Calculated properties

## Al4Ge3Se4Si (11-23) in P3m1
r²SCAN+rVV10 results
surface energy per unit area: 0.94 J/m²

## GaLi2MnN4 (101) in I-4, NM calculation
r2SCAN meta-GGA results
surface energy per unit area: 1.13 J/m²

## delta-Al3FeSi2 (110) in Pbcn, NM calculation
r2SCAN meta-GGA results
surface energy per unit area: 1.32 J/m²

## CrIn2Ti5 (100) in I4/mcm
r2SCAN meta-GGA results
surface energy per unit area: 1.77 J/m²

## AlFe4GeO8 (210) in P213
r2SCAN meta-GGA results
surface energy per unit area: 1.40 J/m²

## CaMgPb in Pnma, (112) surface
r2SCAN meta-GGA results
surface energy per unit area: 0.72 J/m²

## Ag3CuSTe (310) in I41md
r²SCAN+rVV10 results
remark: perhaps lowered by a distortion
surface energy per unit area: 0.46 J/m²

## HNi3Sc (20-21) in P63/mmc, NM calculation
r2SCAN meta-GGA results
surface energy per unit area: 1.98 J/m²

## MgTe (magnesium telluride) in P6422, (10-10) surface
r²SCAN+rVV10 results
remark: perhaps lowered by a distortion
surface energy per unit area: 0.43 J/m²

## Ag2FeSbC2O4F12 in Cm, (101) surface
r²SCAN+rVV10 results
surface energy per unit area: 0.28 J/m²

## CuAu-I-type AsGa2Sb (210)
r²SCAN+rVV10 results
surface energy per unit area: 0.82 J/m²

## FeNi (111) in Pmma
r2SCAN meta-GGA results
surface energy per unit area: 2.27 J/m²